First-principles data

| Compound | Symmetry | System | Theory | Remark | Result |
|---|---|---|---|---|---|
| WO3 | Pm-3m | +4.5% shear strain between [001] and [110] | HSE06 | - | mean nearest-neighbor separation 1.892 Å; shortest O–X distance (X in the first shell) 1.891 Å; distance from O to its farthest first-shell neighbor 1.892 Å |
| Ta3Nb2 | R-3m | with the lattice vectors of Ta3Mo2 | r2SCAN | - | mean nearest-neighbor separation 2.763 Å; average Nb-site bond length (8 nearest neighbors) 2.787 Å |
| Al2BP3 | I-4m2 | +4.5% shear deformation between [001] and [110] | r2SCAN | - | mean nearest-neighbor separation 2.191 Å; shortest Al–X distance (X in the first shell) 2.302 Å; distance from Al to its farthest first-shell neighbor 2.345 Å |
| Sc4Sb2AsTe | Cmmm | with the lattice vectors of Sc4Bi2AsTe | PBEsol | - | mean nearest-neighbor separation 2.827 Å; average Sb-site bond length (6 nearest neighbors) 2.896 Å |
| InScMo2O8 | P-3m1 | with the lattice vectors of InAlMo2O8 | r2SCAN | - | mean nearest-neighbor separation 1.860 Å; average Sc-site bond length (6 nearest neighbors) 2.048 Å |
| GeS2 | I-42d | +2.4% biaxial strain in the (110) plane, other dimensions held | HSE06 | - | mean nearest-neighbor separation 2.234 Å; shortest Ge–X distance (X in the first shell) 2.234 Å; distance from Ge to its farthest first-shell neighbor 2.235 Å |
| CaSnS2 | P21/m | on the lattice of SrSnS2 | PBEsol | - | mean nearest-neighbor separation 2.766 Å; average Ca-site bond length (6 nearest neighbors) 2.911 Å |
| Ti3VC2As2 | P3m1 | with the lattice vectors of Ti3VC2Sb2 | r2SCAN | - | mean nearest-neighbor separation 2.321 Å; As-site bond distance averaged over the first neighbor shell 2.943 Å |
| Y10PN | P2/m | +3% biaxial strain in the (001) plane, other dimensions held | r2SCAN | - | mean nearest-neighbor separation 3.074 Å; shortest Y–X distance (X in the first shell) 2.465 Å; distance from Y to its farthest first-shell neighbor 3.958 Å |
| GdFe2Si2 | I4/mmm | on the lattice of LaFe2Si2 | PBEsol | - | mean nearest-neighbor separation 2.451 Å; average Gd-site bond length (18 nearest neighbors) 3.196 Å |
| RuSbTe | P21/c | with the lattice vectors of RuAsTe | r2SCAN | - | mean nearest-neighbor separation 2.517 Å; average Sb-site bond length (4 nearest neighbors) 2.574 Å |
| Al3PAs2 | Imm2 | +3% equibiaxial strain in (001), other strain components zero | r2SCAN | - | mean nearest-neighbor separation 2.448 Å; shortest P–X distance (X in the first shell) 2.419 Å; distance from P to its farthest first-shell neighbor 2.442 Å |
| GaSb | R-3m | uniaxial strain ∥ [0001]: +2%, transverse dimensions constant | r2SCAN | - | mean nearest-neighbor separation 2.589 Å; shortest Ga–X distance (X in the first shell) 2.498 Å; distance from Ga to its farthest first-shell neighbor 2.681 Å |
| ZnAu2Al | P63/mmc | with the lattice vectors of MgAu2Al | r2SCAN | - | mean nearest-neighbor separation 2.697 Å; average Zn-site bond length (8 nearest neighbors) 2.893 Å |
| FeF4 | Cmmm | +1.5% uniaxial strain along [100], other dimensions held | r2SCAN+rVV10 | not the ground state | mean nearest-neighbor separation 1.795 Å; shortest F–X distance (X in the first shell) 1.703 Å; distance from F to its farthest first-shell neighbor 1.934 Å |
| In2Al2N3P | Pmm2 | on the lattice of Ga2Al2N3P | r2SCAN | - | mean nearest-neighbor separation 1.960 Å; average In-site bond length (3 nearest neighbors) 2.083 Å |
| B2PAs | P-4m2 | +1.5% shear deformation between [100] and [001] | r2SCAN | - | mean nearest-neighbor separation 1.993 Å; shortest As–X distance (X in the first shell) 2.043 Å; distance from As to its farthest first-shell neighbor 2.062 Å |
| CsLi2P | R-3m | on the lattice of CsLi2As | PBEsol | - | mean nearest-neighbor separation 2.768 Å; average P-site bond length (6 nearest neighbors) 2.587 Å |
| γ-MoC | P-6m2 | +3% biaxial strain in the (10-10) plane, other dimensions held | r2SCAN | - | mean nearest-neighbor separation 2.226 Å; shortest Mo–X distance (X in the first shell) 2.226 Å; distance from Mo to its farthest first-shell neighbor 2.247 Å |
| NbP4 | C2/c | with the lattice vectors of MoP4 | PBEsol | - | mean nearest-neighbor separation 2.223 Å; average Nb-site bond length (6 nearest neighbors) 2.438 Å |
| PdPbF6 | R-3 | +2% equibiaxial strain in (0001), other strain components zero | r2SCAN | - | mean nearest-neighbor separation 1.987 Å; shortest Pb–X distance (X in the first shell) 2.458 Å; distance from Pb to its farthest first-shell neighbor 2.458 Å |
| Zn2PbO4 | Fd-3m | with the lattice vectors of Ni2PbO4 | r2SCAN | - | mean nearest-neighbor separation 2.064 Å; average Zn-site bond length (6 nearest neighbors) 2.069 Å |
| Mg2SiO4 | P-3m1 | +1.5% equibiaxial strain in (0001), other strain components zero | r2SCAN | - | mean nearest-neighbor separation 1.777 Å; shortest Si–X distance (X in the first shell) 1.620 Å; distance from Si to its farthest first-shell neighbor 1.660 Å |
| Li2ThSnSe4 | P2/m | -3% equibiaxial strain in (001), other strain components zero | r2SCAN | - | mean nearest-neighbor separation 2.827 Å; shortest Li–X distance (X in the first shell) 2.785 Å; distance from Li to its farthest first-shell neighbor 2.866 Å |